formula, system, functional, remark, result
elementary step *CoCl2 + *Si(CH3)3 → *CoCl + *SiCl(CH3)3 on the Co(0001) surface, -, harmonic transition-state theory on rev-vdW-DF2, "this method missed its lab check on barriers; the saddle is only one stage's, and another may be higher; DFT didn't follow the whole path", "log10 k_fwd (s⁻¹ per site, unit coverages) at 200 °C -3.8; log10 k_fwd (s⁻¹ per site, unit coverages) at 300 °C -1.0; log10 k_fwd (s⁻¹ per site, unit coverages) at 400 °C 0.9; common logarithm of the rate constant of the back reaction in s⁻¹ per site, at 300 °C and unit coverages 6.0"
dissociation of adsorbed N2H4 into adsorbed NH2NH and H on NH-precovered Ir(111) (7.8 NH per nm²), surface cell area 1.03 nm², harmonic transition-state theory on rev-vdW-DF2, "this method missed its lab check on clean surfaces' barriers; the layer rearranges into a higher form than its reference, and a lower one may exist", "log10(k1/s⁻¹), forward step, T = 200 °C 5.3; log10(k1/s⁻¹), forward step, T = 300 °C 6.6; log10(k1/s⁻¹), forward step, T = 400 °C 7.6; common logarithm of the rate constant of the back reaction in s⁻¹ per site, at 300 °C and unit coverages 6.2"
HN(CH3)2* dissociation to N(CH3)2* + H* on the RhAl(110) surface exposing both Al and Rh, -, harmonic transition-state theory on optB88-vdW//rev-vdW-DF2, the same calculation in rev-vdW-DF2 missed its lab check on barriers, "log10(k1/s⁻¹), forward step, T = 200 °C 4.6; log10(k1/s⁻¹), forward step, T = 300 °C 6.1; log10(k1/s⁻¹), forward step, T = 400 °C 7.1; common logarithm of the rate constant of the back reaction in s⁻¹ per site, at 300 °C and unit coverages 6.3; log10 of the fraction of gas-phase collisions with the surface that lead to reaction at 300 °C -1.2"
CH3* dissociation to CH2* + H* on the NiAl(110) surface exposing both Al and Ni, -, harmonic transition-state theory on RPBE//rev-vdW-DF2, -, "log10(k1/s⁻¹), forward step, T = 200 °C 4.2; log10(k1/s⁻¹), forward step, T = 300 °C 5.8; log10(k1/s⁻¹), forward step, T = 400 °C 6.9; common logarithm of the rate constant of the back reaction in s⁻¹ per site, at 300 °C and unit coverages 9.3"
the reaction CH3C(O)2CHC(CH3)O* + O* → CH3C(O)2CHC(CH2)O* + OH* on Ru(10-11), -, harmonic transition-state theory on optB88-vdW//rev-vdW-DF2, "the same calculation in rev-vdW-DF2 missed its lab check on barriers; the barrier may be too low, as DFT didn't follow the whole path", "log10 k_fwd (s⁻¹ per site, unit coverages) at 200 °C 0.8; log10 k_fwd (s⁻¹ per site, unit coverages) at 300 °C 2.9; log10 k_fwd (s⁻¹ per site, unit coverages) at 400 °C 4.3; common logarithm of the rate constant of the back reaction in s⁻¹ per site, at 300 °C and unit coverages 3.5"
reaction Ir(EtCp)* → Ir* + (EtCp)* on Si-terminated IrSi(011) (axes b < a < c), -, harmonic transition-state theory on r²SCAN+rVV10//rev-vdW-DF2, the same calculation in rev-vdW-DF2 missed its lab check on barriers; DFT didn't follow the whole path, "log10(k1/s⁻¹), forward step, T = 200 °C -20.9; log10(k1/s⁻¹), forward step, T = 300 °C -15.1; log10(k1/s⁻¹), forward step, T = 400 °C -11.0; common logarithm of the rate constant of the back reaction in s⁻¹ per site, at 300 °C and unit coverages -0.4"
the reaction Zn(C2H5)F* → ZnF* + C2H5* on Mo(110), -, harmonic transition-state theory on optB88-vdW//rev-vdW-DF2, the same calculation in rev-vdW-DF2 missed its lab check on barriers, "log10(k1/s⁻¹), forward step, T = 200 °C 12.2; log10(k1/s⁻¹), forward step, T = 300 °C 12.3; log10(k1/s⁻¹), forward step, T = 400 °C 12.4; common logarithm of the rate constant of the back reaction in s⁻¹ per site, at 300 °C and unit coverages 5.0; log10 of the fraction of gas-phase collisions with the surface that lead to reaction at 300 °C 0.0"
reaction between surface-bound NH and O that leaves OH and N adsorbed on a δ-Ni2Si(100) surface terminated by nickel (Miller indices for b < a < c), -, harmonic transition-state theory on rev-vdW-DF2, this method missed its lab check on barriers, "log10 k_fwd (s⁻¹ per site, unit coverages) at 200 °C 6.2; log10 k_fwd (s⁻¹ per site, unit coverages) at 300 °C 7.3; log10 k_fwd (s⁻¹ per site, unit coverages) at 400 °C 8.1; common logarithm of the rate constant of the back reaction in s⁻¹ per site, at 300 °C and unit coverages 10.8"